Calculated properties

Within r²SCAN, Sn on Al's site in zinc-blende AlP (F-43m) (remark: this charge state isn't settled) is found to have a shortest Sn–P bond length, q = 0 of 2.54 Å and a tin displacement from the lattice site in the 0 charge state of 0.15 Å.